Calculated properties

| compound | symmetry | functional | calculated band gap [eV] |
|---|---|---|---|
| NaTl2Cu2F6 | C2/m | HSE06 hybrid DFT | 0.4 |
| LaNiAl5 | P4/mmm, no. 123 | r2SCAN meta-GGA | 0.0 |
| Tl2InAt3 | Immm | HSE06 hybrid DFT | 1.6 |
| LiAg2VO4 | I-4, no. 82 | HSE06 hybrid DFT | 2.9 |
| Cs2MnTe2 | Ibam, no. 72 | HSE06 hybrid DFT | 3.2 |
| Ag4GeO5 | I4 | HSE06 hybrid DFT | 0.6 |
| Na6BaBr8 | Fm-3m, no. 225 | HSE06 hybrid DFT | 5.3 |
| NiPd3Pt12 | P4/mmm, no. 123 | HSE06 hybrid DFT | 0.0 |
| Mg3O(OH)4 | P-3m1, no. 164 | HSE06 hybrid DFT | 5.8 |
| NbWO4 | Cmmm, no. 65 | HSE06 hybrid DFT | 0.0 |
| NaPbIF2 | Cmcm, no. 63 | HSE06 hybrid DFT | 3.7 |
| TlLaCr2O8 | P4/nnc | HSE06 hybrid DFT | 3.8 |
| KSrMnCl6 | C2/c, no. 15 | HSE06 hybrid DFT | 1.8 |
| RbAg(SeO4)2 | C2/m, no. 12 | HSE06 hybrid DFT | 2.1 |
| Li3SrTcN3 | R-3 | HSE06 hybrid DFT | 1.6 |
| CrRu3 | Imm2, no. 44 | HSE06 hybrid DFT | 0.0 |